Crystal	Case	Functional	Remark	Transition-state energy relative to the isolated neutral site and gas-phase HF [eV]
a regular Al-O bond near the interface of Al2SiO5 on GaN(0001)	1.4 Å into the amorphous Al2SiO5 from interface 1, the Ga face, (0001), of GaN against Al2SiO5, total charge 0, reaction: among the atoms of Al-O + HF, a step that breaks O-H, O-Al, O-Al, Al-F, Al-O and Al-F and forms O-H, Al-O, Al-F and Al-O	RPBE	one path at one site in one model; a more direct path may be much lower; an end point may not be fully relaxed; more than one step, with one saddle converged; not checked against measurements	2.08